With DFT-HSE06, we obtain for a Mn-for-Ca substitution in Ca<sub>5</sub>SeS<sub>4</sub> [C2/m, No. 12] (Wyckoff position 4i (0.4, 0, 0.6)) a transition level above valence band (+1/0) of 0.31 eV and a transition level below conduction band (+1/0) of 2.93 eV.